YPtSn [P-62m], ion: Y, by: vacancy, directions: 1 | a learned potential (on structures that it relaxed and DFT didn't) | E_m(V_Y) along the lowest-barrier path (MLIP) 2.47 eV
Li₅V₂Mo₃O₁₀ [P1̄] | r²SCAN+U+rVV10 | magnetic moment 0.00 μ_B/atom